| Crystal | Symmetry | System | Functional | Remark | Result |
|---|---|---|---|---|---|
| SnGeSi$_2$O$_8$ | Pm | - | r2SCAN | doubtful: it includes the strain energy of another functional's geometry | heat of formation -2.30 eV per atom |
| SnNbTe4 | P-6m2 | at 4 GPa | rev-vdW-DF2 | - | mean atomic volume 26.4 A^3/atom |
| MgZn3O4 | I-42m | -0.75% biaxial strain in the (100) plane | PET-OMat-S (machine-learned potential) | - | mean atomic volume 12.3 A^3/atom |
| Ba2Ti2Co2As4O | I4/mmm | +1.2% biaxial strain in the (001) plane | PBE | - | total magnetic moment per atom 0.13 Bohr magnetons per atom |